DFT results

[r2SCAN+rVV10] InF3 surface with (01-12) orientation, top In atom (originally bonded to 6 F) carrying 1 N2H4, 1.17 nm² supercell: q_Bader(In) = 2.14 e, total Bader charge on the ligands = 0.22 e, outward atomic displacement of In = 0.04 Å, shortest indium–surface bond length = 2.06 Å, number of remaining In–surface bonds = 5